Formula  Space group  System  Theory  Remark  Result
gas-phase proton-transfer reaction SiCl4 + CH3OH → SiCl3OCH3 + HCl  -  -  PW6B95-D3(BJ)//ωB97X-D3(BJ)  -  Δ_rH(298 K) -27.7 kJ mol⁻¹
amorphous Ga2O3 containing one interstitial H2 molecule  -  averaged over void-adjacent sites  DD-PBE0 + transition-state theory with r2SCAN prefactors  a learned potential made the glass; not checked against measurements  log₁₀(k/s⁻¹), H2 to M–H + hydroxyl via the lowest barrier, charge state 0, 100 °C 0.1; log₁₀(k/s⁻¹), H2 to M–H + hydroxyl via the lowest barrier, charge state 0, 250 °C 3.5; log₁₀(k/s⁻¹), H2 to M–H + hydroxyl via the lowest barrier, charge state 0, 400 °C 5.3
amorphous AlN  -  reaction Al-N + HCl → Al-Cl + H-N of one molecule with one Al-N bond, at one 1.85 Å bond picked for a low transition state, with the attacked Al bonded to 4 N, and the leaving N to 4 Al at angles of 88°, 92° and 113° to the bond  PBE0-D3(BJ) on r2SCAN+rVV10 geometries  a learned potential made the glass; the molecule falls apart with no barrier; the attacked bond doesn't fully break  calculated E_g(Γ) of the product cell 4.39 eV
tetragonal (P42/nmc) Hf0.5Zr0.5O2 with Tb on 12.5% of the cation sites and compensating vacancies on 3.12% of the O sites  -  stress-free, one quasi-random Hf14Zr14Tb4O62 cell  r2SCAN+rVV10  this method missed its lab check; the tetragonal cell is distorted, and is tetragonal only on average; nearer to cubic than to tetragonal  ⟨ε^S⟩, static relative permittivity 29.8; minimum principal static dielectric constant (clamped, constant strain) 25.2; intermediate principal static dielectric constant at constant strain 30.9; greatest principal value of the static relative permittivity tensor at zero strain change 33.3
bare tungsten(110)  -  reaction Hf(NEtMe)4 → C12H31HfN4* + H* (by C-H scission; Hf(NEtMe)4 = tetrakis(ethylmethylamido)hafnium) at a full inhibitor layer of aniline (bound by aniline → C6H6N* + ½ H2; 2.0 per nm²), 1.48 nm² of surface per supercell  optB88-vdW//r2SCAN+rVV10  not checked against measurements  final-state energy with products adsorbed, relative to reactants at infinite separation -1.30 eV
gas-phase dissociation TiCp2 → TiCp + Cp  -  -  ωB97M-V//ωB97X-D3(BJ)  not checked against measurements; a ground state's spin is unsure  bond strength (BDE, 0 K) 4.87 eV
aqueous equilibrium [Sr(H2O)9]²⁺ + C2H4O7P2⁴⁻ ⇌ [Sr(C2H4O7P2)(H2O)5]²⁻ + 4 H2O  -  ligand, in any protonation state: 1-hydroxyethane-1,1-diphosphonate  ωB97M-V/SMD//B3LYP-D4 with no outer waters  this method missed its lab check; the method's mean absolute error on like measurements is 8.1 log units  log stability constant (log₁₀ K) at 25 °C 18.6; standard free energy of reaction (ΔG°_r, 25 °C) -106.4 kJ mol⁻¹
NaAuGe  Imm2  r2SCAN structure, axes a < b < c  LAK + Boltzmann transport with a constant mean free path  the same calculation in r2SCAN missed its lab check; so anisotropic that a polycrystal's value can lie far from the mean  Hall carrier density at 295 K from the absolute value of the average Hall coefficient 2.05 ×10²² cm⁻³; ratio of Hall mobility to mean free path (in nm) at 295 K 1.59 cm2/V·s
Ge-site-doped SiGe (F-43m) with 7.3×10²⁰ Ga atoms per cm³ (3.12% of that sublattice)  -  ordered alloy phase, periodic dopants in the neutral charge state, undoped r2SCAN lattice vectors, spin-orbit effects omitted  TASK on r2SCAN geometries  the same calculation in HSE06 missed its lab check  calculated band gap change of the undoped host at the same hole concentration in a jellium background 0.018 eV; optical mass of the pristine host at the same hole density with compensating jellium 0.294 m_0; unscreened intraband plasma energy ħω_p of the undoped host cell charged with an equal number of holes in jellium 1.85 eV
Mo5 cluster on defective freestanding 1L-MoS2, with 1 of every 16 top-face S atoms missing  -  lowest-energy structure found, unreacted with the surface  rev-vdW-DF2  the same calculation in r2SCAN+rVV10 missed its lab check; each separated part has a vacancy of its own; rests on an intact structure that is metastable against reacting with the surface  E_(N−1) + E_1 − E_N (adsorbed clusters and isolated adatom) 1.15 eV; E_frag (3 + 2 atoms, fragments adsorbed) 1.63 eV
fifth transition state in the aqueous cleavage of the Si-N bond of Si(NHSiH3)2(OH)-NHSiH3 (a cluster model of silicon nitride) by water (helped by H3PO4)  -  3 further explicit waters, etchant at 1 mol/L, associative path; at this point: Si-O breaks  ωB97M-V/SMD//B3LYP-D4  the vibrations don't confirm a saddle  bond order (Wiberg) of the Si–N linkage to the departing fragment 0.46; IAO-derived charge of the silicon center 1.76 e; IAO charge on the leaving N -0.92 e
amorphous In-Ga-Zn oxide (In:Ga:Zn = 1:2:1)  -  Ga atom (bonded to 4 O; 3.62 Å from the defect) at an O vacancy (charge 0; the missing O was bonded to 1 In, 1 Ga and 1 Zn; nearest metals Ga at 1.6 Å, Zn at 1.8 Å, In at 2.0 Å, Zn at 3.4 Å and Ga at 3.5 Å)  r²SCAN  such values missed their lab check; a learned potential made the glass  C_Q(⁷¹Ga) 19.2 MHz; asymmetry parameter η of the electric field gradient tensor 0.47
wurtzite Al0.75Sc0.25N with substitutional Mg (4.17% of cations) and substitutional O (4.17% of anions)  -  stress-free, single Al34Sc12Mg2N46O2 special quasirandom structure, lowest-barrier path found without constraints for polarization reversal in 48 formula units  HSE06 on r2SCAN+rVV10 geometries  not checked against measurements  polarization reversal barrier 70.3 meV per formula unit
amorphous SiO2 with 4.1 OH per nm²  -  reaction O-H* + Ta(NMe2)5 → O-Ta(NMe2)4* + HNMe2 (Ta(NMe2)5 = pentakis(dimethylamido)tantalum) at a full inhibitor layer of acetic acid (bound by AcOH + OH* → C2H3O2* + H2O; 3.4 per nm²), less one molecule per cell,, 1.45 nm² cell  r2SCAN+rVV10  not checked against measurements; from a constrained structure, not a true saddle; one patch of a glass that a learned potential made; the slab has a lower form  ΔE‡ relative to the separated reactants -0.53 eV; reaction barrier from the adsorbed state 0.28 eV; E_TS(inhibited) − E_TS(uninhibited), each at its best site 0.69 eV
gaseous SnMe3(NCO)  -  name: (isocyanato)trimethyltin  binary-encounter-Bethe (BEB) theory on Hartree-Fock orbitals with an ωB97M-V threshold  not checked against measurements  electron-impact total ionization cross section (TICS) at 70 eV 16.1 Å²; electron-impact total ionization cross section (TICS) at 100 eV 15.8 Å²; electron-impact total ionization cross section (TICS) at 200 eV 12.6 Å²; electron-impact total ionization cross section (TICS) at 500 eV 7.45 Å²; electron-impact total ionization cross section (TICS) at 1000 eV 4.53 Å²
RP Ba2TiO4  -  (001)-oriented film under -2% biaxial strain, space group I4/mmm  r2SCAN+rVV10  not checked against measurements  avg. bond distance for Ba 2.775 angstrom; smallest nearest-neighbor distance around Ba 2.772 angstrom; ECN of Ba 9; maximum Ba displacement from the ideal position 0.05 angstrom; avg. bond distance for Ti 1.971 angstrom; smallest nearest-neighbor distance around Ti 1.960 angstrom
a-HfO2-coated a-InGaZnO4  -  O atom (bonded to 2 Zn at 1.85 to 1.89 Å and 1 In at 2.01 Å; 2.8 Å from the defect's centre; 0.2 Å into the amorphous InGaZnO4 from the interface) at an O vacancy with added F (charge +1; 2.6 Å into the amorphous InGaZnO4 from the interface) in a stack  HSE  one small model of the interface; includes a wider rearrangement of the stack  ground-state intrinsic atomic orbital charge q_IAO of O -1.15 e
α-Al2O3  -  Cr incorporated on the Al sublattice, charge 0, spin 3/2, about C3 symmetry, nucleus: Cr with 6 O at 1.94 to 1.99 Å, part of the defect and with the most spin  DD-PBE0 on HSE06 geometries  not checked against measurements  ⁵³Cr quadrupole coupling constant -0.87 MHz
amorphous Si28B6P4O75 (BPSG, 3 B : 2 P : 14 Si)  -  one Ne atom, lowest-energy solute site in one amorphous cell, centred 2.86 Å from the nearest atom of the solute-free host, minimum solute–host separation r(Ne–O) = 2.88 Å  PBE0-D3(BJ) on r2SCAN+rVV10 geometries  not checked against measurements; the glass is a bond-switching model  incorporation energy relative to the isolated gas species (negative if bound) -0.08 eV
aqueous conversion of [Mn(C3H4N2)(H2O)5]²⁺ (octahedral, sextet, ligand bound by 1 ring N, protonated at ring N) to [Mn(C3H4N2)(H2O)6]²⁺ (pentagonal bipyramidal, sextet, ligand bound by 1 ring N, protonated at ring N)  -  balanced by liquid water; ligand, in any protonation state: imidazole  LC-ωPBE-D3(BJ)/SMD//B3LYP-D4 with no outer waters  not checked against measurements  standard free energy change ΔG° at 25 °C 20.4 kJ mol⁻¹
(111) face of bare silver  -  ordered monolayer of the thiol C18H38S (R-SH → RS* + ½ H2, R = octadecyl), grafting density 3.97 molecules/nm², 2 per simulation cell  optB88-vdW on rev-vdW-DF2 geometries  not checked against measurements; noisy by about 0.05 eV  work function of the bare surface 4.81 eV
zincblende AlSb  -  P incorporated on the Sb sublattice, N_defect = 1E+20 cm-3, zero defect charge  PBEsol (partly with r2SCAN force constants) + T-matrix and Boltzmann transport  the same calculation in r2SCAN missed its lab check  ⟨τ_ph-def⁻¹⟩ at 0.5 THz 0.052 ns⁻¹; ⟨τ_ph-def⁻¹⟩ at 1 THz 1.0 ns⁻¹; ⟨τ_ph-def⁻¹⟩ at 1.5 THz 11 ns⁻¹; ⟨τ_ph-def⁻¹⟩ at 2 THz 54 ns⁻¹; ⟨τ_ph-def⁻¹⟩ at 3 THz 130 ns⁻¹
gas-phase reaction Sr(iPr-amd)2 → Sr(iPr-amd) + iPr-amd  -  iPr-amd: N,N'-diisopropylacetamidinato  a collision-limit estimate on ωB97M(2)//PBE0-D3(BJ)  not checked against measurements  log10 k_∞ (s⁻¹), upper bound, 200 °C -23.4; log10 k_∞ (s⁻¹), upper bound, 300 °C -15.6; log10 k_∞ (s⁻¹), upper bound, 400 °C -10.2
pair of neutral P and K atoms in vacuum  -  lowest state found, impact parameter b = 0, vs. E_cm  scalar-relativistic CCSD(T)  not checked against measurements  closest-approach distance at 1000 eV 0.4374 angstrom; closest-approach distance at 3000 eV 0.2762 angstrom